Within DFT-PBEsol, Mo2 N3 Nb1 (P-6, hexagonal) (uniaxial strain ∥ [0001]: +1.5%) is found to have a density of states N(E) averaged over approximately E_F ± 0.2 eV of 0.780 states/eV per atom, a strain energy of 3.136 meV/atom and a uniaxial stress (tension positive) of 6.594 GPa. Within DFT-PBE, Hf2 Si4 Ti1 Zr1 (Pm, monoclinic) ((100) in-plane biaxial strain of +0.75%) is found to have a density of states N(E) averaged over approximately E_F ± 0.2 eV of 0.251 states/eV per atom. Fe5 Ni4 Pt1 (P4/mmm, tetragonal) (shear strain of +5.4% between the [100] and [001] directions) was studied in DFT-r2SCAN, where its density of states N(E) averaged over approximately E_F ± 0.2 eV equals 0.605 states/eV per atom, its spin polarization P close to the Fermi level equals -53.63 % and its maximum local spin moment equals 2.986 μ_B. Within DFT-PBEsol, Co1 H1 Se2 (Cmcm, orthorhombic) is found to have a density of states N(E) averaged over approximately E_F ± 0.2 eV of 0.379 states/eV per atom. Within LAK, As1 Hg3 Sb1 (Cmme, orthorhombic) (under an applied pressure of 1.5 GPa) is found to have a density of states N(E) averaged over approximately E_F ± 0.2 eV of 0.333 states/eV per atom. Within DFT-PBE, YScSb4 (Amm2) (-3.6% biaxial strain in the (100) plane, other dimensions held) is found to have a density of states N(E) averaged over approximately E_F ± 0.2 eV of 0.553 states/eV per atom. LaAg2Al3 (P6/mmm) was studied in DFT-PBE, where its density of states N(E) averaged over approximately E_F ± 0.2 eV equals 0.299 states/eV per atom, its VRH shear modulus G equals 50.16 GPa, its Young's modulus (Voigt–Reuss–Hill average) equals 125.0 GPa, its elastic stiffness coefficient c11 equals 141.1 GPa, its elastic stiffness coefficient c12 equals 48.06 GPa and its elastic stiffness coefficient c13 equals 49.79 GPa. Within WC, Fe1 Mn1 W2 (P4/mmm, tetragonal) (at the lattice parameters of V2MnFe) is found to have a density of states N(E) averaged over approximately E_F ± 0.2 eV of 1.010 states/eV per atom, a spin polarization P close to the Fermi level of 27.71 % and a maximum local spin moment of 1.429 μ_B. Within DFT-PBEsol, PdPtNi6 (Pmm2) (no spin) is found to have a density of states N(E) averaged over approximately E_F ± 0.2 eV of 2.869 states/eV per atom and a total energy minus that of the run with ferromagnetic starting moments of 55.04 meV per Ni atom. Ir2 Pd1 (I4/mmm, tetragonal) (uniaxial strain ∥ [001]: -1%) was studied in SCAN, where its density of states N(E) averaged over approximately E_F ± 0.2 eV equals 1.169 states/eV per atom. Within DFT-PBE, TaReSe4 (P-6m2) is found to have a density of states N(E) averaged over approximately E_F ± 0.2 eV of 0.681 states/eV per atom, a spin polarization P close to the Fermi level of 12.79 % and a maximum local spin moment of 0.421 μ_B. B1 P2 Sc1 (P-3m1, trigonal) (uniaxial strain ∥ [0001]: +0.75%) was studied in DFT (LDA), where its density of states N(E) averaged over approximately E_F ± 0.2 eV equals 0.477 states/eV per atom. A 2D form of Mo1 Re1 Se4 (at the lattice parameters of MoReS4) was studied in DFT-PBE, where its density of states N(E) averaged over approximately E_F ± 0.2 eV equals 0.371 states/eV per atom. hcp iridium (P63/mmc, hexagonal) was studied in DFT-PBE, where its density of states N(E) averaged over approximately E_F ± 0.2 eV equals 1.236 states/eV per atom and its mean magnitude of the group velocity on the Fermi surface equals 5.226 10⁵ m/s. Within DFT-PBEsol, Mg1 Se1 Te1 Zn1 (R3m, rhombohedral) is found to have a density of states N(E) averaged over approximately E_F ± 0.2 eV of 0.183 states/eV per atom and a mean magnitude of the group velocity on the Fermi surface of 4.555 10⁵ m/s. rock salt yttrium bismuthide was studied in RPBE, where its density of states N(E) averaged over approximately E_F ± 0.2 eV equals 0.147 states/eV per atom, its VRH shear modulus G equals 28.72 GPa, its Young's modulus (Voigt–Reuss–Hill average) equals 72.50 GPa, its elastic stiffness coefficient c11 equals 118.7 GPa, its elastic stiffness coefficient c12 equals 16.80 GPa and its elastic stiffness coefficient c44 equals 19.19 GPa.